Calculated properties

| compound | space group | functional | result |
|---|---|---|---|
| SrCd3S4 | P4/mmm | DFT-PBEsol | elastic constant C44 27.31 GPa; Poisson's ratio (Hill average) 0.292; longitudinal speed of sound in a polycrystal 4.632 km/s; transverse speed of sound in a polycrystal 2.510 km/s; elastic Debye temperature 299.6 K |
| LiYPdGe | F-43m | BEEF-vdW | elastic constant C44 48.64 GPa; Poisson's ratio (Hill average) 0.321; longitudinal speed of sound in a polycrystal 4.449 km/s; transverse speed of sound in a polycrystal 2.284 km/s; elastic Debye temperature 292.8 K |
| ordered In0.8Al0.2Sb | I-4m2 | DFT-PBEsol | elastic constant C44 28.61 GPa; Poisson's ratio (Hill average) 0.288; Vickers hardness (empirical estimate) 3.324 GPa; longitudinal speed of sound in a polycrystal 3.688 km/s; transverse speed of sound in a polycrystal 2.012 km/s; elastic Debye temperature 207.4 K |
| ScAgZn2 | F-43m | DFT-HSE06 | elastic constant C44 52.30 GPa; Poisson's ratio (Hill average) 0.344; longitudinal speed of sound in a polycrystal 4.271 km/s; transverse speed of sound in a polycrystal 2.086 km/s; elastic Debye temperature 271.1 K |
| Cd2Hg2Se3Te | R3m | PET-OMAD-S (machine-learned potential) | elastic constant C44 11.54 GPa; Poisson's ratio (Hill average) 0.370; longitudinal speed of sound in a polycrystal 3.079 km/s; transverse speed of sound in a polycrystal 1.399 km/s; elastic Debye temperature 151.3 K |
| HfSe | P-6m2 | PET-OMAD-S (machine-learned potential) | elastic constant C44 130.0 GPa; Poisson's ratio (Hill average) 0.228; longitudinal speed of sound in a polycrystal 4.768 km/s; transverse speed of sound in a polycrystal 2.830 km/s; elastic Debye temperature 350.9 K |
| Pd2Si3 | P63/mmc | PET-OMat-S (machine-learned potential) | elastic constant C44 44.38 GPa; Poisson's ratio (Hill average) 0.379; longitudinal speed of sound in a polycrystal 5.411 km/s; transverse speed of sound in a polycrystal 2.391 km/s; elastic Debye temperature 318.1 K |
| ordered Hg0.6Zn0.4S | R3m | DFT-PBEsol | elastic constant C44 18.35 GPa; Poisson's ratio (Hill average) 0.359; longitudinal speed of sound in a polycrystal 3.760 km/s; transverse speed of sound in a polycrystal 1.764 km/s; elastic Debye temperature 208.6 K |
| Ba2Sr2P2O | I4/mmm | MACE-MPA-0 (machine-learned potential) | elastic constant C44 21.76 GPa; Poisson's ratio (Hill average) 0.247; longitudinal speed of sound in a polycrystal 4.492 km/s; transverse speed of sound in a polycrystal 2.603 km/s; elastic Debye temperature 280.8 K |
| KScS2 | P-3m1 | PET-MAD-S 1.6+D3(BJ) (machine-learned potential) | elastic constant C44 29.41 GPa; Poisson's ratio (Hill average) 0.231; longitudinal speed of sound in a polycrystal 6.016 km/s; transverse speed of sound in a polycrystal 3.560 km/s; elastic Debye temperature 414.1 K |
| MgAg2SiS4 | I-4 | PET-OMat-S (machine-learned potential) | elastic constant C44 21.82 GPa; Poisson's ratio (Hill average) 0.357; longitudinal speed of sound in a polycrystal 4.676 km/s; transverse speed of sound in a polycrystal 2.205 km/s; elastic Debye temperature 263.3 K |
| Ga3Al2PAs4 | R3m | GFN1-xTB (tight binding) | elastic constant C44 27.35 GPa; Poisson's ratio (Hill average) 0.288; Vickers hardness (empirical estimate) 4.673 GPa; longitudinal speed of sound in a polycrystal 4.897 km/s; transverse speed of sound in a polycrystal 2.671 km/s; elastic Debye temperature 313.1 K |
| Cr7Al2 | P-3m1 | PET-OMat-S (machine-learned potential) | elastic constant C44 77.07 GPa; Poisson's ratio (Hill average) 0.175; longitudinal speed of sound in a polycrystal 5.853 km/s; transverse speed of sound in a polycrystal 3.673 km/s; elastic Debye temperature 519.4 K |
| Ca2MgS3 | P-3m1 | PET-OMAD-S (machine-learned potential) | elastic constant C44 45.73 GPa; Poisson's ratio (Hill average) 0.237; longitudinal speed of sound in a polycrystal 6.621 km/s; transverse speed of sound in a polycrystal 3.886 km/s; elastic Debye temperature 468.0 K |
| ZnLaYAl | F-43m | DFT-HSE06 | elastic constant C44 54.89 GPa; Poisson's ratio (Hill average) 0.220; longitudinal speed of sound in a polycrystal 4.557 km/s; transverse speed of sound in a polycrystal 2.732 km/s; elastic Debye temperature 305.7 K |
| BaTeSe2 | P4mm | PET-OMAD-S (machine-learned potential) | elastic constant C44 12.23 GPa; Poisson's ratio (Hill average) 0.290; longitudinal speed of sound in a polycrystal 3.240 km/s; transverse speed of sound in a polycrystal 1.763 km/s; elastic Debye temperature 188.1 K |